{"formula": "F solute at the CSL-matched Cu(111)‖Ti(0001) interface", "case": "one solute atom per 0.66 nm², matched at 4:3 surface cells, rotated by 30°, Ti strained by -0.6% and -0.6%", "xc": "DFT-PBEsol", "remark": "not checked against measurements; an idealized interface, with no sites tried inside the Ti", "solute binding energy at the most stable site relative to a substitutional site in bulk Cu, negative if bound [eV]": -2.59}
{"formula": "α-alumina", "case": "S_O, charge +1, spin 1/2, about C2 symmetry, nucleus: O with 4 Al at 1.83 to 1.98 Å, 2.91 Å from the atom with the most spin, mean of 2 alike", "xc": "r2SCAN on HSE06 geometries", "remark": "this charge is never the stable one; the sign means little, as η is near 1", "CQ(¹⁷O) [MHz]": 2.33}
{"formula": "H-terminated Ge(111)", "case": "reaction H* + H* → H2(g) (recombinative desorption) at two neighbouring top atoms (Ge-H and Sn-H), 1.25 nm² cell", "xc": "r2SCAN+rVV10", "remark": "this method missed its lab check on barriers", "barrier height [eV]": 1.43, "activation energy of the reverse reaction starting from the adsorbed products [eV]": 0.28}
{"formula": "A-type lanthanum oxide", "case": "N_O-N_O associate, charge +4, at a 4-fold site of O, Ci but nearly C2h symmetry", "xc": "PBEsol at r2SCAN's lattice", "N-N bond distance at the defect site [Å]": 1.126}
{"formula": "zirconium (Zr)", "sg": "P6₃/mmc", "case": "C diffusing interstitially, in the slowest direction, along [001]", "xc": "RPBE + harmonic transition-state theory on rescaled r2SCAN geometries and vibrations", "remark": "the same calculation in r2SCAN missed its lab check on diffusivities", "log₁₀[D(100 °C)/(m² s⁻¹)]": -36.4, "log₁₀[D(400 °C)/(m² s⁻¹)]": -22.8, "log₁₀[D(800 °C)/(m² s⁻¹)]": -16.4, "diffusion Ea (local Arrhenius slope, 400 °C) [eV]": 2.27, "common logarithm of the diffusion frequency factor D₀ in m²/s at 400 °C": -5.8}
{"formula": "h-BN", "sg": "P63/mmc", "case": "Mg on B's site, at the measured lattice, charge 0, spin 1/2, about C1 symmetry, nucleus: Mg with 4 N at 1.90 to 2.17 Å, part of the defect, 1.99 Å from the atom with the most spin", "xc": "PBEsol on HSE06 geometries", "e²qQ/h for ²⁵Mg [MHz]": 9.41, "integrated spin magnetization in the atom's Voronoi volume [electrons]": 0.007}
{"formula": "4H-silicon carbide", "case": "complex of a vacant C site and vanadium on the Si site, on the hexagonal site of C and the hexagonal site of Si, net spin 1 μB at charge +2 and 2 μB at charge +1, in a metastable form at charge +2", "xc": "DFT-HSE06", "(2+/+) double donor level above the valence band [eV]": 0.15, "(2+/+) double donor level below the conduction band [eV]": 2.99}
{"formula": "reaction Si3H8* → SiH3SiH2* + SiH3* on Si-terminated IrSi(011) (axes b < a < c) precovered with 8.9 Cl per nm²", "case": "1.57 nm² cell", "xc": "harmonic transition-state theory on RPBE//rev-vdW-DF2", "remark": "only an estimate, as no saddle converged; the reactant is unbound in this method, so this means little", "decadic logarithm of the forward rate coefficient in s⁻¹ at 200 °C": -16.0, "decadic logarithm of the forward rate coefficient in s⁻¹ at 300 °C": -10.8, "decadic logarithm of the forward rate coefficient in s⁻¹ at 400 °C": -7.1}